Calculated properties

Calculations on CuCrTeO$_{6}$ [P4$_{2}$nm, No. 102] with r²SCAN+U (remark: not an altermagnet) yield a current spin polarization along the optimal direction of 0.00 %, a maximum altermagnetic splitting ΔE$_{max}$ of 0.00 eV and an average altermagnetic spin splitting of 0.000 eV. Calculations on L21 Co$_{2}$FeSn with r²SCAN (remark: not an altermagnet) yield a current spin polarization along the optimal direction of 0.00 %, a maximum altermagnetic splitting ΔE$_{max}$ of 0.00 eV and an average altermagnetic spin splitting of 0.000 eV. Calculations on GeV$_{4}$S$_{8}$ [F-43m, No. 216] with r²SCAN (remark: not an altermagnet) yield a current spin polarization along the optimal direction of 0.00 %, a maximum altermagnetic splitting ΔE$_{max}$ of 0.00 eV and an average altermagnetic spin splitting of 0.000 eV. Calculations on delafossite CuFeO2 [R-3m] with r²SCAN+U (remark: not an altermagnet) yield a current spin polarization along the optimal direction of 0.00 %, a maximum altermagnetic splitting ΔE$_{max}$ of 0.00 eV and an average altermagnetic spin splitting of 0.000 eV. Calculations on V$_{2}$Mo$_{2}$O$_{11}$ [R-3m, No. 166] with r²SCAN+U (remark: not an altermagnet) yield a current spin polarization along the optimal direction of 0.00 %, a maximum altermagnetic splitting ΔE$_{max}$ of 0.00 eV and an average altermagnetic spin splitting of 0.000 eV. With r²SCAN+U, we obtain for SrV4O8 [P21/c] (remark: not an altermagnet) a current spin polarization along the optimal direction of 0.00 %, a maximum altermagnetic splitting ΔE$_{max}$ of 0.00 eV and an average altermagnetic spin splitting of 0.000 eV. Calculations on MnSn2O6 [P42/mnm] with r²SCAN (remark: not an altermagnet) yield a current spin polarization along the optimal direction of 0.00 %, a maximum altermagnetic splitting ΔE$_{max}$ of 0.00 eV and an average altermagnetic spin splitting of 0.000 eV. With r²SCAN, we obtain for K$_{2}$LiMnH$_{6}$ [P-3m1, No. 164] (remark: not an altermagnet) a current spin polarization along the optimal direction of 0.00 %, a maximum altermagnetic splitting ΔE$_{max}$ of 0.00 eV and an average altermagnetic spin splitting of 0.000 eV.